1. Cd3AsSe4I (P63mc, No. 186): HSE06 hybrid DFT computed smallest direct gap 2.88 eV
2. C15 LaIr2: GGA-PBE crystallographic density Dx 15.00 g/cm^3, energy above the lowest-energy combination of other phases -115 meV atom⁻¹, cohesive energy 7.01 eV per atom, DOS at the Fermi level 0.37 per eV per atom
3. LiYP2Se6 (P-31c, No. 163): r2SCAN+D4 computed VBM–CBM gap 2.12 eV
4. K3FeF6 (I4/m, No. 87): r2SCAN+U computed smallest direct gap 4.91 eV